We ran r2SCAN+rVV10 on Sn2Te3 (R-3m) and found that its mean free path above which phonons carry half of the heat at 300 K (Boltzmann transport, r²SCAN) is 13.8 nm and its four-phonon (4ph) share of scattering among the phonons responsible for heat transport at 300 K from the Peierls–Boltzmann equation in r2SCAN is 8.3 %.